Simulation summary

Compound, Symmetry, System, Theory, Result
K2Fe(SO4)F3, "Pbcn, no. 60", "(100) surface, K termination above F", r2SCAN+U, outer atoms move out from slab middle (K) -0.33 Å
NdMn2Si2, I4/mmm, "(103) surface, ending in Mn over Si", DFT-r2SCAN, outer atoms move out from slab middle (Mn) -0.15 Å
Zr3GeN, "Cmcm, no. 63", "(130) surface, Ge termination above Zr", DFT-r2SCAN, outer atoms move out from slab middle (Ge) 0.12 Å
V2O(PO4), I41/amd, "(110) surface, ending in half a plane of V2O4 over OP, V2O4 and OP", DFT-r2SCAN, outer atoms move out from slab middle (V) -0.35 Å